formula & symmetry & theory & result \\
\hline
orthorhombic SrCu5Zn7 & No. 44 & r²SCAN & bare plasma frequency ωpl 5.22 eV; root mean square (RMS) electron velocity on the Fermi surface 6.48 ×10⁵ m/s; interconnect figure of merit ρλ 12.9 ×10⁻¹⁶ Ω m²; lowest Drude plasma frequency 5.15 eV; maximum plasma frequency 5.37 eV; ρλ along the most favorable axis 12.4 ×10⁻¹⁶ Ω m² \\
hexagonal SrZnAl & No. 187 & r²SCAN & bare plasma frequency ωpl 4.66 eV; root mean square (RMS) electron velocity on the Fermi surface 5.96 ×10⁵ m/s; interconnect figure of merit ρλ 15.1 ×10⁻¹⁶ Ω m²; lowest Drude plasma frequency 3.94 eV; maximum plasma frequency 5.83 eV; ρλ along the most favorable axis 9.86 ×10⁻¹⁶ Ω m² \\
CrFe2Rh9 & P4/mmm & r²SCAN & bare plasma frequency ωpl 5.09 eV; root mean square (RMS) electron velocity on the Fermi surface 4.05 ×10⁵ m/s; interconnect figure of merit ρλ 8.55 ×10⁻¹⁶ Ω m²; lowest Drude plasma frequency 4.71 eV; maximum plasma frequency 5.27 eV; ρλ along the most favorable axis 8.04 ×10⁻¹⁶ Ω m² \\
orthorhombic MnFeB3 & No. 63 & r²SCAN & bare plasma frequency ωpl 2.63 eV; root mean square (RMS) electron velocity on the Fermi surface 2.91 ×10⁵ m/s; interconnect figure of merit ρλ 21.8 ×10⁻¹⁶ Ω m²; lowest Drude plasma frequency 1.95 eV; maximum plasma frequency 3.12 eV; ρλ along the most favorable axis 16.2 ×10⁻¹⁶ Ω m² \\
tetragonal ZrRhGa5 & No. 123 & r²SCAN & bare plasma frequency ωpl 5.68 eV; root mean square (RMS) electron velocity on the Fermi surface 8.35 ×10⁵ m/s; interconnect figure of merit ρλ 13.2 ×10⁻¹⁶ Ω m²; lowest Drude plasma frequency 4.01 eV; maximum plasma frequency 6.35 eV; ρλ along the most favorable axis 10.7 ×10⁻¹⁶ Ω m² \\
trigonal TbAl2Ge2 & No. 164 & r²SCAN & bare plasma frequency ωpl 4.87 eV; root mean square (RMS) electron velocity on the Fermi surface 8.25 ×10⁵ m/s; interconnect figure of merit ρλ 18.0 ×10⁻¹⁶ Ω m²; lowest Drude plasma frequency 1.89 eV; maximum plasma frequency 5.82 eV; ρλ along the most favorable axis 12.9 ×10⁻¹⁶ Ω m² \\
tetragonal ScIr2PdB & No. 123 & r²SCAN & bare plasma frequency ωpl 2.04 eV; root mean square (RMS) electron velocity on the Fermi surface 3.89 ×10⁵ m/s; interconnect figure of merit ρλ 53.7 ×10⁻¹⁶ Ω m²; lowest Drude plasma frequency 1.98 eV; maximum plasma frequency 2.15 eV; ρλ along the most favorable axis 36.8 ×10⁻¹⁶ Ω m² \\
trigonal CePuPBr2 & No. 156 & r2SCAN+rVV10 & bare plasma frequency ωpl 1.46 eV; root mean square (RMS) electron velocity on the Fermi surface 2.40 ×10⁵ m/s; interconnect figure of merit ρλ 64.0 ×10⁻¹⁶ Ω m²; lowest Drude plasma frequency 0.30 eV; maximum plasma frequency 1.78 eV; ρλ along the most favorable axis 43.3 ×10⁻¹⁶ Ω m² \\
rhombohedral Y4NiRh2 & No. 166 & r²SCAN & bare plasma frequency ωpl 3.99 eV; root mean square (RMS) electron velocity on the Fermi surface 5.42 ×10⁵ m/s; interconnect figure of merit ρλ 17.1 ×10⁻¹⁶ Ω m²; lowest Drude plasma frequency 3.85 eV; maximum plasma frequency 4.06 eV; ρλ along the most favorable axis 16.7 ×10⁻¹⁶ Ω m² \\
monoclinic Mg8RhAg2 & No. 12 & r²SCAN & bare plasma frequency ωpl 5.78 eV; root mean square (RMS) electron velocity on the Fermi surface 8.60 ×10⁵ m/s; interconnect figure of merit ρλ 13.2 ×10⁻¹⁶ Ω m²; lowest Drude plasma frequency 4.95 eV; maximum plasma frequency 6.35 eV; ρλ along the most favorable axis 10.9 ×10⁻¹⁶ Ω m² \\
orthorhombic La3Ni2Ag2Si4 & No. 71 & r²SCAN & bare plasma frequency ωpl 3.27 eV; root mean square (RMS) electron velocity on the Fermi surface 3.53 ×10⁵ m/s; interconnect figure of merit ρλ 17.8 ×10⁻¹⁶ Ω m²; lowest Drude plasma frequency 2.44 eV; maximum plasma frequency 3.65 eV; ρλ along the most favorable axis 13.7 ×10⁻¹⁶ Ω m² \\
Zr5TiZn4 & P4/mmm & r²SCAN & bare plasma frequency ωpl 2.24 eV; root mean square (RMS) electron velocity on the Fermi surface 2.48 ×10⁵ m/s; interconnect figure of merit ρλ 26.3 ×10⁻¹⁶ Ω m²; lowest Drude plasma frequency 1.83 eV; maximum plasma frequency 2.42 eV; ρλ along the most favorable axis 22.7 ×10⁻¹⁶ Ω m² \\
full-Heusler ScAu2Al & - & r²SCAN & bare plasma frequency ωpl 6.38 eV; root mean square (RMS) electron velocity on the Fermi surface 7.61 ×10⁵ m/s; interconnect figure of merit ρλ 10.3 ×10⁻¹⁶ Ω m² \\
SrPd2Si2 & I4/mmm & r²SCAN & bare plasma frequency ωpl 5.33 eV; root mean square (RMS) electron velocity on the Fermi surface 6.14 ×10⁵ m/s; interconnect figure of merit ρλ 11.2 ×10⁻¹⁶ Ω m²; lowest Drude plasma frequency 5.23 eV; maximum plasma frequency 5.53 eV; ρλ along the most favorable axis 10.9 ×10⁻¹⁶ Ω m² \\
tetragonal SrMn2Si2 & No. 139 & r²SCAN & bare plasma frequency ωpl 1.30 eV; root mean square (RMS) electron velocity on the Fermi surface 2.39 ×10⁵ m/s; interconnect figure of merit ρλ 73.6 ×10⁻¹⁶ Ω m²; lowest Drude plasma frequency 1.15 eV; maximum plasma frequency 1.37 eV; ρλ along the most favorable axis 67.8 ×10⁻¹⁶ Ω m² \\
tetragonal Ta4CrMn & No. 123 & r²SCAN & bare plasma frequency ωpl 5.53 eV; root mean square (RMS) electron velocity on the Fermi surface 5.40 ×10⁵ m/s; interconnect figure of merit ρλ 9.21 ×10⁻¹⁶ Ω m²; lowest Drude plasma frequency 4.13 eV; maximum plasma frequency 6.11 eV; ρλ along the most favorable axis 7.46 ×10⁻¹⁶ Ω m² \\
orthorhombic LaYIn3 & No. 63 & r²SCAN & bare plasma frequency ωpl 3.35 eV; root mean square (RMS) electron velocity on the Fermi surface 4.64 ×10⁵ m/s; interconnect figure of merit ρλ 21.5 ×10⁻¹⁶ Ω m²; lowest Drude plasma frequency 2.09 eV; maximum plasma frequency 4.37 eV; ρλ along the most favorable axis 13.9 ×10⁻¹⁶ Ω m² \\
MoCoNi & Imm2 & r²SCAN & bare plasma frequency ωpl 3.42 eV; root mean square (RMS) electron velocity on the Fermi surface 2.78 ×10⁵ m/s; interconnect figure of merit ρλ 13.9 ×10⁻¹⁶ Ω m²; lowest Drude plasma frequency 3.15 eV; maximum plasma frequency 3.80 eV; ρλ along the most favorable axis 10.7 ×10⁻¹⁶ Ω m² \\
Ca2PdPt2 & C2/c & r²SCAN & bare plasma frequency ωpl 3.07 eV; root mean square (RMS) electron velocity on the Fermi surface 4.71 ×10⁵ m/s; interconnect figure of merit ρλ 26.7 ×10⁻¹⁶ Ω m²; lowest Drude plasma frequency 2.50 eV; maximum plasma frequency 3.75 eV; ρλ along the most favorable axis 17.7 ×10⁻¹⁶ Ω m² \\
tetragonal Y2TiPt3Al4 & No. 115 & r²SCAN & bare plasma frequency ωpl 3.96 eV; root mean square (RMS) electron velocity on the Fermi surface 4.03 ×10⁵ m/s; interconnect figure of merit ρλ 13.7 ×10⁻¹⁶ Ω m²; lowest Drude plasma frequency 2.78 eV; maximum plasma frequency 4.43 eV; ρλ along the most favorable axis 11.4 ×10⁻¹⁶ Ω m² \\
Mg3NiRh2In3 & P-62m & r²SCAN & bare plasma frequency ωpl 4.88 eV; root mean square (RMS) electron velocity on the Fermi surface 6.47 ×10⁵ m/s; interconnect figure of merit ρλ 14.4 ×10⁻¹⁶ Ω m²; lowest Drude plasma frequency 3.87 eV; maximum plasma frequency 5.31 eV; ρλ along the most favorable axis 13.0 ×10⁻¹⁶ Ω m² \\
NiCuBi2 & P-3m1 & r²SCAN & bare plasma frequency ωpl 6.12 eV; root mean square (RMS) electron velocity on the Fermi surface 8.82 ×10⁵ m/s; interconnect figure of merit ρλ 12.0 ×10⁻¹⁶ Ω m²; lowest Drude plasma frequency 4.85 eV; maximum plasma frequency 6.67 eV; ρλ along the most favorable axis 10.3 ×10⁻¹⁶ Ω m² \\
rhombohedral Y8Sn3GeTe4 & No. 166 & r2SCAN+rVV10 & bare plasma frequency ωpl 1.44 eV; root mean square (RMS) electron velocity on the Fermi surface 4.16 ×10⁵ m/s; interconnect figure of merit ρλ 106 ×10⁻¹⁶ Ω m²; lowest Drude plasma frequency 1.39 eV; maximum plasma frequency 1.53 eV; ρλ along the most favorable axis 96.7 ×10⁻¹⁶ Ω m² \\
trigonal W2Mo & No. 164 & r²SCAN & bare plasma frequency ωpl 7.72 eV; root mean square (RMS) electron velocity on the Fermi surface 9.15 ×10⁵ m/s; interconnect figure of merit ρλ 7.92 ×10⁻¹⁶ Ω m²; lowest Drude plasma frequency 7.68 eV; maximum plasma frequency 7.81 eV; ρλ along the most favorable axis 7.78 ×10⁻¹⁶ Ω m² \\
monoclinic Mg8AgAu2 & No. 12 & r²SCAN & bare plasma frequency ωpl 5.68 eV; root mean square (RMS) electron velocity on the Fermi surface 9.03 ×10⁵ m/s; interconnect figure of merit ρλ 14.6 ×10⁻¹⁶ Ω m²; lowest Drude plasma frequency 4.82 eV; maximum plasma frequency 6.11 eV; ρλ along the most favorable axis 12.5 ×10⁻¹⁶ Ω m² \\
tetragonal YTa2Ru2 & No. 139 & r²SCAN & bare plasma frequency ωpl 3.43 eV; root mean square (RMS) electron velocity on the Fermi surface 3.89 ×10⁵ m/s; interconnect figure of merit ρλ 16.9 ×10⁻¹⁶ Ω m²; lowest Drude plasma frequency 3.39 eV; maximum plasma frequency 3.44 eV; ρλ along the most favorable axis 16.8 ×10⁻¹⁶ Ω m² \\
cubic VCoCuAl & No. 216 & r²SCAN & bare plasma frequency ωpl 0.66 eV; root mean square (RMS) electron velocity on the Fermi surface 1.29 ×10⁵ m/s; interconnect figure of merit ρλ 158 ×10⁻¹⁶ Ω m² \\
Ca8Ga2Si & C2/m & r²SCAN & bare plasma frequency ωpl 1.86 eV; root mean square (RMS) electron velocity on the Fermi surface 3.21 ×10⁵ m/s; interconnect figure of merit ρλ 49.2 ×10⁻¹⁶ Ω m²; lowest Drude plasma frequency 1.64 eV; maximum plasma frequency 1.96 eV; ρλ along the most favorable axis 44.3 ×10⁻¹⁶ Ω m² \\
orthorhombic AgGaSn & No. 44 & r²SCAN & bare plasma frequency ωpl 5.69 eV; root mean square (RMS) electron velocity on the Fermi surface 9.83 ×10⁵ m/s; interconnect figure of merit ρλ 16.0 ×10⁻¹⁶ Ω m²; lowest Drude plasma frequency 5.24 eV; maximum plasma frequency 6.38 eV; ρλ along the most favorable axis 13.6 ×10⁻¹⁶ Ω m² \\
rhombohedral La2Ni7 & No. 166 & r²SCAN & bare plasma frequency ωpl 2.28 eV; root mean square (RMS) electron velocity on the Fermi surface 2.11 ×10⁵ m/s; interconnect figure of merit ρλ 21.8 ×10⁻¹⁶ Ω m²; lowest Drude plasma frequency 1.67 eV; maximum plasma frequency 2.53 eV; ρλ along the most favorable axis 18.2 ×10⁻¹⁶ Ω m² \\
tetragonal La2Pd3Ga4Sn & No. 115 & r²SCAN & bare plasma frequency ωpl 4.07 eV; root mean square (RMS) electron velocity on the Fermi surface 4.96 ×10⁵ m/s; interconnect figure of merit ρλ 15.8 ×10⁻¹⁶ Ω m²; lowest Drude plasma frequency 2.29 eV; maximum plasma frequency 4.72 eV; ρλ along the most favorable axis 12.0 ×10⁻¹⁶ Ω m² \\
BaAg6Zn6 & Immm & r²SCAN & bare plasma frequency ωpl 5.61 eV; root mean square (RMS) electron velocity on the Fermi surface 8.13 ×10⁵ m/s; interconnect figure of merit ρλ 13.5 ×10⁻¹⁶ Ω m²; lowest Drude plasma frequency 5.39 eV; maximum plasma frequency 5.92 eV; ρλ along the most favorable axis 12.4 ×10⁻¹⁶ Ω m² \\